hydroxylated bixbyite Y2O3(111) [3.1 bridging OH nm⁻², 3.1 OH nm⁻² → Br], 1.94 nm² cell by r2SCAN+rVV10 (remark: from a provisional projection) -> mean Br-Y ICOHP for added Br bonded to 3 Y -2.18 eV, mean bromine–yttrium bond order (ICOBI) for added bromine bound to 3 Y 0.34